Simulation summary

Cl6 Cs1 Na1 Rb1 Y1 (space group F-43m) by DFT (r2SCAN) (remark: doubtful: the cell and its end members may not have kept one structure) -> ΔH_mix relative to Cs2NaYCl6 (Fm-3m) and Rb2NaYCl6 (Fm-3m) 0.582 meV per atom